First-principles data

| Crystal | Space group | Method | Optical reflectivity R at 450 nm [%] | Optical reflectivity R at 550 nm [%] | Optical reflectivity R at 633 nm [%] | Optical reflectivity R at 650 nm [%] |
|---|---|---|---|---|---|---|
| CNZr2 | P4/mmm, no. 123 | DFT-r2SCAN | 25 | 21 | 42 | 47 |
| AuPrSb2 | P4/nmm, no. 129 | r2SCAN+rVV10 | 56 | 55 | 53 | 52 |